[r2SCAN] GaNdO₄Sr (space group I4mm): formation energy from the elements = -3.0 eV/atom
[r2SCAN] F₆KSiTl (space group F4̄3m): formation energy from the elements = -3.1 eV/atom
[r2SCAN+rVV10] (311)-oriented half-Heusler RuSbV surface (remark: may be polar): surface energy σ = 1.9 J/m²
[r2SCAN+rVV10] GeI₃Na (space group R3c): total magnetic moment per atom = 0.0 μB/atom
[PBE] (101)-oriented Al₄Ba surface (space group I4/mmm): E_vac − EF = 2.5 eV
[r2SCAN] B₂O₅Si (space group C2): crystal density = 1.90 g cm⁻³, decomposition energy (negative if stable) = 33 meV per atom, cohesive energy = 6.60 eV/atom
[r2SCAN+rVV10] (105)-oriented Ge₂Ni₂Sr surface (space group I4/mmm), spin-paired calculation: surface energy σ = 1.2 J/m²
[vdW-DF3-opt2] FSeSr (space group Cmce): formation energy from the elements = -2.7 eV/atom
[PBE] (112̄1)-oriented B₂CeRh₃ surface (space group P6/mmm): surface energy σ = 1.8 J/m²
[PBE] CsLi3Pt6 (space group P-31m): formation energy from the elements = -0.5 eV/atom
[r2SCAN+rVV10] (101̄1)-oriented BaMg₂P₂ surface (space group P3̄m1): ionisation energy = 3.8 eV
[vdW-DF-cx] F₂LaOTl (space group P4/nmm): formation energy from the elements = -3.0 eV/atom
[r2SCAN-D4] Mg(pyrazine)2SiF6 at +2% strain: CO₂ binding energy = 42.9 kJ mol⁻¹, C₂H₂ binding energy = 47.7 kJ mol⁻¹
[r2SCAN] NiS₄V₂ (space group C2/m): total magnetic moment per atom = 0.3 μB/atom
[VASP (PBE, rigid bands)] H–Si₂–H layer under 1.7% compression with an areal electron density of 1.5×10¹³ per square centimeter: Stark shift of the band gap = -6 meV, gate voltage = 2.39 V, gate-stack CET = 1.67 nm
[r2SCAN] Ba₃O₅Ti (space group P6₃mc): calculated VBM–CBM gap = 3.3 eV